Cl-terminated Ge(001)-(2×1) except at the reaction site, reaction SnCl4(g) → SnCl3* + Cl* (dissociative adsorption) at the two atoms of one dimer (bare Ge and bare Ge), in-plane supercell area 2.56 nm² by HSE06-D3(BJ)//r2SCAN+rVV10 with a ωB97M-V cluster correction (remark: r2SCAN+rVV10 missed its lab check on barriers) => activation energy from the adsorbed state 0.32 eV, apparent barrier referenced to separated reactants -0.51 eV, reverse reaction barrier measured from an intermediate 1.56 eV, overall activation energy, largest rise from any state to a later one 0.32 eV
ligand-exchange pathway from SiBr₄ + TiCl₄ to SiBr₃Cl + TiBrCl₃ in the gas phase by ωB97X-D3(BJ) => Si-Cl bond length in the first product (bond formed by the reaction) 2.02 Å, Mayer bond order of the new Si-Cl bond in the first product 1.26, charge on Si in the first product from Hirshfeld population analysis 0.28 e, new Ti–Br bond length in the second product 2.30 Å, Mayer bond order (MBO) of the newly formed Ti–Br bond in the second product 1.21, q_Hirshfeld(Ti) in product 2 0.39 e